DFT results

We ran LAK on r²SCAN geometries on an O atom (bonded to 3 Ga; 2.35 Å from the defect) at interstitial H (charge -1; as H on metal; nearest metals Ga at 1.5 Å, Ga at 2.5 Å, Zn at 2.8 Å, Ga at 3.3 Å and Ga at 3.4 Å) in amorphous InGaZnO4 of low density (5.53 g/cm³) (remark: such values missed their lab check; a learned potential made the glass; usually not the lowest form at this charge; includes a lasting rearrangement of the glass) and found that its C_Q (e²qQ/h) of ¹⁷O is 5.97 MHz.